First-principles data

Al3GaN4 (space group Cm), (010) slab, 4.7 Å thick by HSE06@PBE → E_vac − E_CBM 3.23 eV
orthorhombic InS (space group Pnnm) by LDA (remark: doubtful: it includes the strain energy of another functional's geometry) → formation energy from the elements -0.68 eV per atom; vs experimental value: formation enthalpy -138.1 kJ/mol, or -0.7157 eV/atom (298.15 K)
In2Cu3ScO6 (space group C2/m), neutral H interstitial defect, 36-site supercell, all Δμ = 0 relative to the elemental phases by MACE-MPA-0 (machine-learned potential) → ΔE_f 0.38 eV
TiPtGe (space group R3m), neutral O interstitial, under -0.5% of biaxial strain in the (111) plane, 24-atom cell by PBEsol → calculated largest gap near E_F 0.620 eV, calculated energy of the lowest unoccupied state relative to the highest occupied state 0.620 eV
wurtzite BP (space group P63mc), neutral Cu interstitial, 36-atom cell by PBE+D3(BJ) (remark: doubtful) → total magnetization of the cell 0.259 μB, largest local magnetic moment (spin contribution) 0.012 μB
TaTiSi2 (space group Immm), (100) slab, 3.5 Å thick by PBE → vacuum work function 3.76 eV
MoSTe (space group P-3m1), Sb dopant on a Te site, site fraction 1/8 by PBE (remark: doubtful: it includes the strain energy of another functional's geometry) → substitution energy 0.74 eV
AlB2P2As (space group P3m1) by SevenNet-l3i5 (machine-learned potential) (remark: doubtful: it relaxed to a cell whose proportions differ from the given one's by over 8%) → formation energy from the elements -0.25 eV per atom
Mg3STe2 (space group P-3m1), (11-20) slab, 8.0 Å thick by HSE06 → calculated bandgap 1.87 eV
BaTiO3 (space group Amm2) by r²SCAN → calculated largest gap near E_F 2.716 eV, calculated energy of the lowest unoccupied state relative to the highest occupied state 2.716 eV; vs experimental value: BaTiO3 (P4mm): band gap 3.3 eV (n-type)
Al3Th (space group P6_3/mmc) by PBEsol → bulk modulus 91 GPa
NiFeB2 (space group P2_1/m), (010) slab, 7.5 Å thick by PBEsol (remark: doubtful) → average distance from each atom to its closest neighbor 1.916 Å, slab thickness between the outermost nuclei 5.936 Å, shortest interatomic contact 1.757 Å